AuSiP (R3m), electrons / HSE06 + SOC / maximum power factor divided by relaxation time at 300 K with a Seebeck coefficient magnitude of at least 100 μV/K 9.4 ×10¹⁰ W/(m K² s)